Simulation summary

We ran DFT (PBEsol) on monoclinic Cs2Mg2CuAgSe4 in C2/m, monoclinic (remark: doubtful: the cell and its end members may not have kept one structure) and found that its alloy formation enthalpy from the Cmme parent compounds CsMgCuSe2 and CsMgAgSe2 is -0.970 meV per atom.